LAK + Landauer transport predicts that interstitial O at the Σ = 51 asymmetric grain boundary (1 -4 0)/(-10 -2 7) (48.9°) in bcc-Mo (site ranked 49 of 121 by stability with a machine-learned interatomic potential (1 = most stable), 0.81 solute atoms/nm²) (remark: the same calculation in r2SCAN missed its lab check on pure metals' clean boundaries) has an excess specific resistance relative to the clean boundary of -0.010 fΩ m², an areal resistance of 1.06 fΩ m², a mean reflection coefficient for electrons arriving from the (1 -4 0) grain of 56.3 %, a mean reflection coefficient for electrons arriving from the (-10 -2 7) grain of 54.2 % and an areal Landauer conductance of 0.5230 ×10¹⁵ S/m².

LAK + Landauer transport gives hcp Ru asymmetric 22° GB (10 -9 -1 7)/(5 -11 6 7) with interstitial C (site ranked 1 of 101 by stability with a machine-learned interatomic potential (1 = most stable), 0.84 solute atoms/nm²) (remark: the same calculation in r2SCAN missed its lab check on pure metals' clean boundaries; the solute changed the boundary's structure; may depend on the cell's size; may not be converged) an excess specific resistance relative to the clean boundary of -0.024 fΩ m², an areal resistance of 0.640 fΩ m², a mean reflection coefficient for electrons arriving from the (10 -9 -1 7) grain of 49.9 %, a mean reflection coefficient for electrons arriving from the (5 -11 6 7) grain of 51.0 % and an areal Landauer conductance of 0.7887 ×10¹⁵ S/m².

LAK + Landauer transport predicts that Al in the Σ = 5 (310) symmetric tilt boundary of fcc Ir, tilt axis [001] (taking the place of iridium atoms, 4.28 solute atoms per square nanometre) (remark: the same calculation in r2SCAN missed its lab check on pure metals' clean boundaries; may not be converged) has an excess specific resistance relative to the clean boundary of 0.314 fΩ m², an areal resistance of 1.13 fΩ m², a mean reflection coefficient for electrons of 69.5 % and an areal Landauer conductance of 0.6135 ×10¹⁵ S/m².

PBEsol + Landauer transport predicts that Al at the Σ7 (111) twist grain boundary in fcc Cu (taking the place of copper atoms, 2.58 solute atoms per square nanometre) (remark: the same calculation in r2SCAN missed its lab check on pure metals' clean boundaries; the solute changed the boundary's structure; may not be converged) has an excess specific resistance relative to the clean boundary of 0.025 fΩ m², an areal resistance of 0.131 fΩ m², a mean reflection coefficient for electrons of 12.8 % and an areal Landauer conductance of 0.9727 ×10¹⁵ S/m².

r²SCAN + Landauer transport predicts that Co on the Al site at the Σ3 (111)[1-10] symmetric tilt grain boundary of CsCl-type RuAl (segregant areal density 3.24 nm^-2) (remark: this method missed its lab check on pure metals' clean boundaries; what a magnetic solute adds depends strongly on the functional; the functionals differ on the solute's moment; may not be converged) has an excess specific resistance relative to the clean boundary of 0.58 fΩ m², an areal resistance of 2.08 fΩ m², a mean reflection coefficient for electrons of 74.3 % and an areal Landauer conductance of 0.3570 ×10¹⁵ S/m².

LAK + Landauer transport predicts that substitutional S on the Al site at the Σ5(310)[001] symmetric tilt grain boundary of CsCl-type NiAl (segregant areal density 1.29 nm^-2) (remark: the same calculation in r2SCAN missed its lab check on pure metals' clean boundaries; may not be converged) has an excess specific resistance relative to the clean boundary of 0.263 fΩ m², an areal resistance of 0.857 fΩ m², a mean reflection coefficient for electrons of 46.1 % and an areal Landauer conductance of 0.5377 ×10¹⁵ S/m².

LAK + Landauer transport predicts that Cl solute at the fcc Rh Σ7 (321)[-111] STGB (taking the place of rhodium atoms, 3.7 solute atoms per square nanometre) (remark: the same calculation in r2SCAN missed its lab check on pure metals' clean boundaries; the solute changed the boundary's structure; may not be converged) has an excess specific resistance relative to the clean boundary of 0.046 fΩ m², an areal resistance of 0.541 fΩ m², a mean reflection coefficient for electrons of 55.7 % and an areal Landauer conductance of 1.030 ×10¹⁵ S/m².